We ran DFT (r2SCAN) on an O atom (bonded to 1 Ga and 2 Zn; 3.34 Å from the defect) at an O vacancy holding two H (charge 0; as two H on metals; the missing O was bonded to 1 Ga and 2 Zn; nearest metals Zn at 1.7 Å, Ga at 2.2 Å, Zn at 2.6 Å, Zn at 3.3 Å and Ga at 3.7 Å) in low-density a-InGaZnO4 model with ρ = 5.53 g·cm⁻³ (remark: not checked against measurements; a learned potential made the glass; includes a lasting rearrangement of the glass; with the core hole its sign may differ) and found that its initial-state O 1s core-level binding energy shift relative to the O average in the defect-free film is -0.38 eV and its defect-induced initial-state shift in the O 1s binding energy of the same atom is 0.08 eV.